Crystal	Symmetry	Case	Functional	Remark	E_form [eV]
SnGe3	Fmm2	neutral Sn vacancy, 32-atom cell, Sn-rich	PBE	doubtful: it includes the strain energy of another functional's geometry	1.73